Computed values

Calculations on CoFe3Ni4Pd4 in Pmm2, #25 with MACE-MPA-0 (machine-learned potential) yield a wavenumber of the lowest-lying optical phonon at the Brillouin zone centre (negative if imaginary) of 85.24 cm^-1.
Calculations on zincite (OZn) with revPBE+D3 yield a wavenumber of the lowest-lying optical phonon at the Brillouin zone centre (negative if imaginary) of 98.85 cm^-1.
Calculations on Cd5SSe4 in I-4m2, #119 with PET-OMAD-S (machine-learned potential) yield a wavenumber of the lowest-lying optical phonon at the Brillouin zone centre (negative if imaginary) of 33.47 cm^-1.
Calculations on CdPbSSe in R3m, #160 (in the unit cell of MgPbSSe) with AM05 yield a wavenumber of the lowest-lying optical phonon at the Brillouin zone centre (negative if imaginary) of 72.31 cm^-1.
Calculations on wurtzite AlN in P6_3mc, #186 with DFT (LDA) yield a wavenumber of the lowest-lying optical phonon at the Brillouin zone centre (negative if imaginary) of 238.5 cm^-1.
Calculations on wurtzite InAs in P63mc with DFT (PBEsol) yield a wavenumber of the lowest-lying optical phonon at the Brillouin zone centre (negative if imaginary) of 37.85 cm^-1.
Calculations on CdSSeSn in R3m, #160 (in the unit cell of SnGeSSe) with PET-OMAD-S (machine-learned potential) yield a wavenumber of the lowest-lying optical phonon at the Brillouin zone centre (negative if imaginary) of 74.88 cm^-1.
Calculations on Mo2S2SeTe in P3m1 with DFT (LDA) yield a wavenumber of the lowest-lying optical phonon at the Brillouin zone centre (negative if imaginary) of 29.18 cm^-1.
Calculations on fluorite-type H2V with CHGNet 0.3.0 (machine-learned potential) yield a wavenumber of the lowest-lying optical phonon at the Brillouin zone centre (negative if imaginary) of 861.0 cm^-1.
Calculations on AsIn2P in P-4m2, #115 with DFT (PBE) yield a wavenumber of the lowest-lying optical phonon at the Brillouin zone centre (negative if imaginary) of 57.73 cm^-1.
Calculations on HgS3Se2Zn4 in R3m, #160 with MACE-MPA-0 (machine-learned potential) yield a wavenumber of the lowest-lying optical phonon at the Brillouin zone centre (negative if imaginary) of 26.00 cm^-1.
Calculations on BiAs in R3m with DFT (r2SCAN) yield a wavenumber of the lowest-lying optical phonon at the Brillouin zone centre (negative if imaginary) of 118.8 cm^-1.